Calculated properties

At the ωB97M-V//ωB97X-D3(BJ) level, ion-pair dissociation of gaseous Rh(NO) into Rh⁺ and NO⁻ by electron impact (remark: not checked against measurements; unsure, as CCSD(T) disagrees; an atom's spin-orbit lowering may be too small) shows a thermochemical threshold energy at 0 K of 9.25 eV. According to CCSD(T)//ωB97X-D3(BJ), the gas-phase dissociative ionization e⁻ + TeOBr2 → TeOBr⁺ + Br + 2 e⁻ (remark: not checked against measurements) has a thermochemical threshold energy at 0 K of 10.92 eV. According to ωB97M-V//ωB97X-D3(BJ), the dissociative (e,2e) ionization of gas-phase Si(CF3) to Si⁺ and neutral CF3 (remark: not checked against measurements) has a thermochemical threshold energy at 0 K of 10.83 eV. At the B2GP-PLYP-D3(BJ)//ωB97X-D3(BJ) level, the WOF⁺ + O + 2e⁻ channel in electron ionization of gaseous WO2F (remark: not checked against measurements) shows a thermochemical threshold energy at 0 K of 16.00 eV. At the B2GP-PLYP-D3(BJ)//ωB97X-D3(BJ) level, the gas-phase ion-pair formation e⁻ + SnCl3(NHtBu) → SnCl3⁻ + NHtBu⁺ (rearranged) + e⁻ (remark: not checked against measurements) shows a thermochemical threshold energy at 0 K of 3.71 eV. At the r2SCAN-D4//ωB97X-D3(BJ) level, the gas-phase ion-pair formation e⁻ + MoCl5(NMe3) → MoCl5⁻ + NMe3⁺ + e⁻ (remark: not checked against measurements) shows a thermochemical threshold energy at 0 K of 4.42 eV. According to CCSD(T)//ωB97X-D3(BJ), the gas-phase dissociative electron attachment e⁻ + VOF2 → VOF + F⁻ (remark: not checked against measurements; some of this molecule's thresholds have a large triples correction) has a thermochemical threshold energy at 0 K of 2.49 eV. At the CCSD(T)//ωB97X-D3(BJ) level, the C2H3F⁺ + F + 2e⁻ channel in electron ionization of gaseous CH2FCHF (parent molecule: 1,2-difluoroethyl radical) (remark: not checked against measurements) shows a thermochemical threshold energy at 0 K of 12.18 eV. At the PBE0-D3(BJ)//ωB97X-D3(BJ) level, the gas-phase ion-pair dissociation e⁻ + SbOF2 → SbF2⁺ + O⁻ + e⁻ (remark: not checked against measurements) shows a thermochemical threshold energy at 0 K of 10.48 eV. At the B2GP-PLYP-D3(BJ)//ωB97X-D3(BJ) level, the gas-phase dissociative ionization e⁻ + Mg(allyl) → Mg⁺ + allyl + 2 e⁻ (remark: not checked against measurements) shows a thermochemical threshold energy at 0 K of 8.13 eV. At the ωB97M-V//ωB97X-D3(BJ) level, the gas-phase reaction e + MoF(OH) → Mo(OH) + F⁺ + 2e (remark: not checked against measurements) shows a thermochemical threshold energy at 0 K of 22.84 eV. At the ωB97M-V//ωB97X-D3(BJ) level, the gas-phase dissociative electron attachment e⁻ + Si(CH2Ph)F3 → SiF3 + CH2Ph⁻ (remark: not checked against measurements) shows a thermochemical threshold energy at 0 K of 2.96 eV. According to B2GP-PLYP-D3(BJ)//ωB97X-D3(BJ), the electron-induced heterolytic cleavage Mo(CF3)F5 → Mo(CF3)F4⁺ + F⁻ with isomerization of the cation in the gas phase (remark: not checked against measurements) has a thermochemical threshold energy at 0 K of 9.38 eV. According to PBE0-D3(BJ)//ωB97X-D3(BJ), the gas-phase dissociative electron attachment e⁻ + Ru(EtCp)Et(CO)2 → RuEt(CO)2 + EtCp⁻ (remark: not checked against measurements) has a thermochemical threshold energy at 0 K of 2.01 eV. According to CCSD(T)//ωB97X-D3(BJ), the gas-phase dissociative electron attachment e⁻ + TiCl(OH)2 → TiCl(OH) + OH⁻ (remark: not checked against measurements) has a thermochemical threshold energy at 0 K of 3.42 eV. At the B2GP-PLYP-D3(BJ)//ωB97X-D3(BJ) level, the gas-phase dissociative ionization e⁻ + iPrOH → CH3CHOH + CH3⁺ + 2 e⁻ (parent molecule: isopropanol) (remark: this method's mean absolute error is over its lab check's limit) shows a thermochemical threshold energy at 0 K of 13.33 eV.